Calculated properties

Σ5 (110)/(7-10)[001] asymmetric tilt grain boundary in bcc Fe
functional: DFT-r2SCAN
remark: r2SCAN probably overstates its magnetism
site-to-nucleus distance of the largest interstitial site: 1.98 Å

(325̄1)-twin boundary in A3-structured Zr
functional: DFT-r2SCAN
remark: r2SCAN puts another bulk phase lower; may depend on the cell's size
site-to-nucleus distance of the largest interstitial site: 2.29 Å

Σ59 (553)[1-10] symmetric tilt grain boundary in rock-salt TiN
functional: DFT-r2SCAN
site-to-nucleus distance of the largest interstitial site: 2.06 Å